Simulation summary

K$_{2}$PbF$_{2}$Cl$_{2}$ (I4/mmm, no. 139) / HSE06 hybrid DFT / volumetric mass density: 3.427 g/cm^3 / mean NN distance: 2.746 Å / length of lattice vector a: 4.766 Å / lattice constant c: 16.82 Å / mean distance d$_{avg}$ of the 9 nearest atoms from the K site: 3.360 Å
magnesium indium telluride (I$\bar{4}$2m, no. 121) / r2SCAN meta-GGA / volumetric mass density: 5.035 g/cm^3 / mean NN distance: 2.813 Å / length of lattice vector a: 6.282 Å / lattice constant c: 12.78 Å / mean distance d$_{avg}$ of the 3 nearest atoms from the Te site: 2.817 Å [experiment: density = 5.39 g/cm³ (β-Cu2HgI4 type), a = 6.15, c = 12.3 Å (β-Cu2HgI4 type, X-ray diffraction)]
LuZrTaO$_{6}$ (P4$_{2}$nm, no. 102) / r2SCAN meta-GGA / volumetric mass density: 7.847 g/cm^3 / mean NN distance: 2.027 Å / length of lattice vector a: 4.869 Å / lattice constant c: 9.696 Å / mean distance d$_{avg}$ of the 6 nearest atoms from the Lu site: 2.208 Å
Ba2HFCl2 (P-4m2) / r2SCAN meta-GGA / volumetric mass density: 4.340 g/cm^3 / mean NN distance: 2.843 Å / length of lattice vector a: 4.406 Å / lattice constant c: 7.205 Å / mean distance d$_{avg}$ of the 9 nearest atoms from the Cl site: 3.299 Å
RbCaSbBr6 (P312) / HSE06 hybrid DFT / volumetric mass density: 3.312 g/cm^3 / mean NN distance: 2.904 Å / length of lattice vector a: 7.433 Å / lattice constant c: 7.616 Å / mean distance d$_{avg}$ of the 2 nearest atoms from the Br site: 2.861 Å
TiWSSe$_{3}$ (P3m1, no. 156) / r2SCAN+rVV10 / volumetric mass density: 6.758 g/cm^3 / mean NN distance: 2.498 Å / length of lattice vector a: 3.411 Å / lattice constant c: 12.21 Å / mean distance d$_{avg}$ of the 6 nearest atoms from the W site: 2.497 Å
Cu$_{2}$Fe$_{2}$Te$_{3}$S (C2, no. 5) / DFT (PBEsol) (remark: not the ground state) / volumetric mass density: 6.420 g/cm^3 / mean NN distance: 2.303 Å / length of lattice vector a: 11.26 Å / lattice parameter b: 6.064 Å / lattice constant c: 5.335 Å / angle between the a and c axes of the conventional cell: 111.9 degrees
Y2HfTiN2O4 (C2) / r2SCAN meta-GGA / volumetric mass density: 6.699 g/cm^3 / mean NN distance: 2.058 Å / length of lattice vector a: 9.563 Å / lattice parameter b: 5.635 Å / lattice constant c: 5.560 Å / angle between the a and c axes of the conventional cell: 124.8 degrees
NaRhCl$_{6}$ (R$\bar{3}$, no. 148) / r2SCAN meta-GGA / volumetric mass density: 3.027 g/cm^3 / mean NN distance: 2.369 Å / length of lattice vector a: 6.266 Å / lattice constant c: 16.39 Å / mean first-shell distance ⟨R⟩ for the Cl site: 2.308 Å
ScTaMo$_{4}$ (F$\bar{4}$3m, no. 216) / r2SCAN meta-GGA / volumetric mass density: 9.684 g/cm^3 / mean NN distance: 2.796 Å / length of lattice vector a: 7.478 Å / mean distance d$_{avg}$ of the 16 nearest atoms from the Ta site: 3.135 Å
Zr4V4Al3Ga (Amm2) / DFT (PBEsol) / volumetric mass density: 5.814 g/cm^3 / mean NN distance: 2.667 Å / length of lattice vector a: 5.251 Å / lattice parameter b: 5.251 Å / lattice constant c: 14.90 Å / mean distance d$_{avg}$ of the 8 nearest atoms from the V site: 2.628 Å
hexagonal potassium antimonide / DFT (PBEsol) / volumetric mass density: 2.377 g/cm^3 / mean NN distance: 3.505 Å / length of lattice vector a: 6.012 Å / lattice constant c: 10.67 Å / mean first-shell distance ⟨R⟩ for the K site: 3.817 Å [experiment: density = 2.35 g/cm³ (hexagonal, calculated density), a = 6.03, c = 10.69 Å (α)]